Computed values

## C<sub>6</sub>H<sub>6</sub>BrNO<sub>2</sub> [P2<sub>1</sub>/c, monoclinic]
r²SCAN+rVV10 shifted to the HSE06 gap results
long-wavelength limit of the optical refractive index n<sub>∞</sub>: 1.78
electronic dielectric constant: 3.18
refractive index at 589 nm: 1.83
static electronic birefringence: 0.355
Δn(589 nm): 0.391
V<sub>d</sub>: 20

## C16H20N10O4S2Zn [P-1]
r²SCAN+rVV10 shifted to the HSE06 gap results
long-wavelength limit of the optical refractive index n<sub>∞</sub>: 1.84
electronic dielectric constant: 3.40
refractive index at 589 nm: 1.92
static electronic birefringence: 0.590
Δn(589 nm): 0.709
V<sub>d</sub>: 14

## Mn<sub>2</sub>Cu<sub>2</sub>O<sub>7</sub> [C2/c, monoclinic]
r²SCAN+U shifted to the HSE06 gap results
long-wavelength limit of the optical refractive index n<sub>∞</sub>: 2.51
electronic dielectric constant: 6.31
refractive index at 589 nm: 2.78
static electronic birefringence: 0.551
Δn(589 nm): 0.735
direct absorption onset at α = 1 μm⁻¹: 2.58 eV

## Sr5CaTe6 [C2/m]
r²SCAN shifted to the HSE06 gap+SOC results
long-wavelength limit of the optical refractive index n<sub>∞</sub>: 2.33
electronic dielectric constant: 5.42
refractive index at 589 nm: 2.50
static electronic birefringence: 0.000
Δn(589 nm): 0.000
direct absorption onset at α = 1 μm⁻¹: 2.98 eV

## ZnBa<sub>2</sub>P<sub>2</sub> [Ibam, orthorhombic]
r²SCAN+rVV10 shifted to the HSE06 gap results
long-wavelength limit of the optical refractive index n<sub>∞</sub>: 2.92
electronic dielectric constant: 8.54
refractive index at 589 nm: 3.48
static electronic birefringence: 0.210
Δn(589 nm): 0.424
direct absorption onset at α = 1 μm⁻¹: 1.48 eV

## AgO [P2<sub>1</sub>/c, monoclinic]
r²SCAN shifted to the HSE06 gap results
long-wavelength limit of the optical refractive index n<sub>∞</sub>: 3.82
electronic dielectric constant: 14.6
refractive index at 589 nm: 3.68
static electronic birefringence: 1.513
Δn(589 nm): 0.240
direct absorption onset at α = 1 μm⁻¹: 1.09 eV

## Be<sub>2</sub>MgTeO<sub>6</sub> [C2/c, monoclinic]
r²SCAN shifted to the HSE06 gap results
long-wavelength limit of the optical refractive index n<sub>∞</sub>: 1.76
electronic dielectric constant: 3.09
refractive index at 589 nm: 1.78
static electronic birefringence: 0.057
Δn(589 nm): 0.058
V<sub>d</sub>: 51

## Pu<sub>2</sub>NpK<sub>2</sub>S<sub>6</sub> [C2/m, monoclinic]
r²SCAN+rVV10 shifted to the HSE06 gap results
long-wavelength limit of the optical refractive index n<sub>∞</sub>: 2.33
electronic dielectric constant: 5.42
refractive index at 589 nm: 2.90
static electronic birefringence: 0.465
Δn(589 nm): 1.216
direct absorption onset at α = 1 μm⁻¹: 1.99 eV